First-principles data

AsInS (#12), at the lattice parameters of InSbS by M08-SO → calculated min. direct gap 3.400 eV
Al3C2NTi9 (#164), -3.6% (10-10) biaxial strain, out-of-plane dimension fixed by rMS-RPBEl → density of states within about 0.4 eV of the Fermi energy 0.664 states/eV per atom
AlCaNi2 (#123) by TM (remark: doubtful) → Fermi-surface average of vF 3.917 10⁵ m/s
LiCa5Zn5Sn (Imm2) by HSE → calculated bandgap 0.00 eV
RuSi3Zr2 (#194) by r²SCAN → density of states within about 0.4 eV of the Fermi energy 0.535 states/eV per atom
AuIr3Y4 (#123), uniaxially strained by +1% along [100] by GGA-PBEsol → average volume per atom 20.1 Å^3/atom
GeFBr (C2/m) by HSE06+BSE → index of refraction at 589 nm (excitons included) 2.323
Mn3CoFe6Ni6 (I4mm), -1.5% uniaxial strain along [001] by MACE-MPA-0 (machine-learned potential) → total energy per atom referenced to zero strain 1.094 meV per atom, uniaxial tensile stress (negative in compression) -1.974 GPa
SiSe2 (C2/m) by SOGGA → arithmetic mean of the Voigt and Reuss shear moduli 32.84 GPa, Hill-averaged Young's modulus 83.66 GPa, Poisson's ratio (Voigt–Reuss–Hill average) 0.274, aggregate compressional wave velocity VP 4.524 km s⁻¹, isotropic aggregate VS 2.524 km s⁻¹, θD from elastic constants 308.4 K
Mg2Pt3Zr2 (#166) by PET-OMat-S (machine-learned potential) → bulk modulus B0 111 GPa
BaBiFMg (#129) by PET-MAD-S 1.6 (machine-learned potential) → lowest Γ-point phonon frequency excluding acoustic modes (imaginary reported as negative) 54.21 cm⁻¹
CuO8S2Zn (#12), (001) biaxial strain, ε = +1.5% by PBEsol+DMFT → calculated bandgap 4.90 eV
Ba2GeO6Ta (#123), at the lattice parameters of Ba2TaSnO6 by r²SCAN → mean nearest-neighbour (NN) spacing 2.198 Å, average Ge-site bond length (6 nearest neighbors) 2.134 Å
keatite (O2Si), uniaxial ε_[110] = -4.5%, ε⊥ = 0 by GGA-PBEsol → mean nearest-neighbour (NN) spacing 1.604 Å, shortest O–X distance (X in the first shell) 1.598 Å, largest O–ligand distance in the first coordination shell 1.614 Å
C5FeSe5 (#15), (100) biaxial strain, ε = +1% by r2SCAN+rVV10 → largest C–ligand distance in the first coordination shell 1.787 Å
Cd2SeSn3Te4 (#160), at the lattice parameters of Sn3Zn2SeTe4 by r²SCAN → density of states within about 0.2 eV of the Fermi energy 0.082 states/eV per atom
SrZrO3 (Pnma), +2.4% uniaxial strain along [100] by rigid-ion Morse (force field) → total energy per atom referenced to zero strain 5.072 meV per atom, uniaxial tensile stress (negative in compression) 4.879 GPa
In4Hf2PbO12 (P1) by DFT-LDA → calculated bandgap 1.41 eV
Al5Ga3P6Sb2 (Cm), on the lattice of Al5Ga3As6Sb2 by HSE → calculated min. direct gap 0.951 eV
ordered Pt3In0.5Al0.5 (#123) by r²SCAN → average volume per atom 15.5 Å^3/atom
LaOPZn (#166) by MACE-MPA-0 (machine-learned potential) → elastic stiffness constant C44 46.34 GPa, Poisson's ratio (Voigt–Reuss–Hill average) 0.297, aggregate compressional wave velocity VP 5.482 km s⁻¹, isotropic aggregate VS 2.943 km s⁻¹, θD from elastic constants 369.1 K
S2Se2Te2Zr3 (#164), P-3m1 configuration, 17% heteroatomic pairs by HSE06+D3(BJ) (remark: doubtful: it includes the strain energy of another functional's geometry) → E_rel (reference: P3m1 ordering, 33% unlike pairs) 1.524 meV per atom
Cu4NiSn (C2) by r²SCAN → calculated density 9.299 g cm⁻³, mean nearest-neighbour (NN) spacing 2.561 Å, a 8.011 Å, lattice constant b 4.537 Å, lattice constant c 4.945 Å, interaxial angle β in the conventional cell 120.9 °
Ag2InRh3 (#123) by SevenNet-0 (machine-learned potential) (remark: without LO-TO splitting) → maximum zone-center phonon frequency (no LO-TO splitting) 180 cm⁻¹